First-principles data

When In4YAl3N8 in Cm is calculated with LDA (remark: doubtful), the harmonic mean of the directional hole effective masses is 0.477 m₀. We ran PBEsol on Cs2TiBrI5 in I4mm (remark: doubtful) and found that its harmonic mean of the directional hole effective masses is 0.737 m₀. When ZnMg₂O₃ in P3̄m1 is calculated with revTPSS, the harmonic mean of the directional hole effective masses is 1.039 m₀. When In₂AgKTe₄ in I4̄ is calculated with PBE (remark: doubtful), the harmonic mean of the directional hole effective masses is 0.318 m₀.